DFT results

crystal & symmetry & system & theory & remark & result \\
\hline
cubic CaPd$_{3}$B & Pm$\bar{3}$m, No. 221 & - & PET-OMat-S (machine-learned potential) & - & bulk modulus 117 GPa \\
triclinic Pd$_{2}$Si$_{5}$GeP$_{4}$ & P1, No. 1 & -4.5% [010] uniaxial strain, lateral dimensions fixed & HSE06 & - & computed E$_{g}$^dir 1.401 eV; energy difference ΔE with respect to the unstrained lattice 28.10 meV/atom; stress along the uniaxial loading direction (positive for tension) -12.02 GPa \\
tetragonal CaCuAsF & P4/nmm, No. 129 & uniaxially strained by +0.5% along [100] & MS1 & - & computed electronic band gap 0.00 eV \\
tetragonal YOs$_{2}$Ge$_{2}$ & I4/mmm, No. 139 & - & HSE06 & - & computed electronic band gap 0.00 eV \\
tetragonal TaMoCo & I4mm, No. 107 & - & HSE06 & - & DOS near E$_{F}$ (about ±0.2 eV) 0.466 states/eV per atom; spin polarization near the Fermi level 26.99 %; highest spin magnetic moment among all atomic sites 2.046 μ_B \\
tetragonal EuAuTeF & P4/nmm, No. 129 & - & vdW-DF2 & doubtful: it relaxed to a cell whose proportions differ from the given one's by over 8% & formation energy per atom -1.91 eV atom⁻¹ \\
hexagonal La$_{4}$InGaN$_{2}$ & P$\bar{6}$m2, No. 187 & - & MACE-MPA-0 (machine-learned potential) & - & average volume per atom 24.6 Å3/atom \\
cubic CuSn$_{3}$ & Pm$\bar{3}$m, No. 221 & - & PBEsol & - & average volume per atom 22.6 Å3/atom \\
trigonal Sn$_{3}$Sb$_{2}$Se$_{6}$ & P$\bar{3}$1m, No. 162 & +2.25% shear, axes [11$\bar{2}$0] and [0001] & PBEsol & - & DOS near E$_{F}$ (about ±0.4 eV) 0.185 states/eV per atom; energy difference ΔE with respect to the unstrained lattice 1.254 meV/atom; shearing stress 0.655 GPa \\
monoclinic ZnSbSe$_{2}$I & C2/m, No. 12 & - & HSE06 & - & average volume per atom 27.1 Å3/atom \\
Pd3Cd & Pm-3m & on the lattice of Pd3In & LAK & doubtful & average Fermi velocity 3.219 10⁵ m/s \\
trigonal Sr$_{2}$YO$_{3}$ & P$\bar{3}$m1, No. 164 & ordering with P$\bar{3}$m1 symmetry, 33% of pairs unlike & r2SCAN & - & average volume per atom 15.8 Å3/atom \\
tetragonal LuYTl$_{6}$ & P4/mmm, No. 123 & +1.5% shear, axes [100] and [001] & r2SCAN & - & mean NN distance 3.298 Å; d$_{min}$(Lu–first shell) 3.288 Å; maximum first-shell Lu–neighbour separation r$_{max}$ 3.339 Å \\
hexagonal KLuO$_{2}$ & P6$_{3}$/mmc, No. 194 & under 10 GPa pressure & HSE06 & - & unit cell dimension a 3.305 Å; cell length c 11.96 Å; ρ 7.222 g cm⁻³; mean NN distance 2.332 Å \\
trigonal RbHf$_{2}$Cl$_{6}$ & P$\bar{3}$1m, No. 162 & - & HSE06 & - & formation energy per atom -1.62 eV atom⁻¹ \\
orthorhombic RuIr$_{2}$Co & Pmmm, No. 47 & up-up-down spin configuration & MS0 & doubtful & energy referenced to the solution from a parallel initial spin alignment 28.70 meV per Co atom \\
orthorhombic NiAgCuAl & Pmmm, No. 47 & - & MACE-MPA-0 (machine-learned potential) & - & average volume per atom 13.5 Å3/atom \\
orthorhombic InPSTe$_{2}$ & Imm2, No. 44 & under 2 GPa pressure & PBEsol & - & average volume per atom 23.7 Å3/atom \\
IrCo6Pt & P-6m2 & - & HSE06 & doubtful: it includes the strain energy of another functional's geometry & formation energy per atom -0.11 eV atom⁻¹ \\
cubic Ru$_{6}$CoRh & Pm$\bar{3}$, No. 200 & - & r2SCAN & - & average volume per atom 13.7 Å3/atom \\
orthorhombic triiron boride (Fe$_{3}$B) & Pnma, No. 62 & uniaxially strained by +0.5% along [001] & r2SCAN & - & net magnetic moment μ 1.71 μB per atom \\
orthorhombic Mn$_{3}$AgAl$_{4}$ & Pmmm, No. 47 & - & MS-B86bl & - & net magnetic moment μ 0.90 μB per atom \\
Hg5Se4Te & P3m1 & - & BEEF-vdW & - & average volume per atom 33.3 Å3/atom \\
tetragonal Cr$_{4}$BC & I422, No. 97 & under biaxial strain of +0.8% in the (001) plane & r2SCAN & - & average volume per atom 9.1 Å3/atom \\